Simulation summary

| Crystal | Symmetry | Case | Method | V/N [Å^3/atom] |
|---|---|---|---|---|
| PtS5SeSn2 | Cm, no. 8 | (100) biaxial strain, ε = +1% | SevenNet-0+D3(BJ) (machine-learned potential) | 21.1 |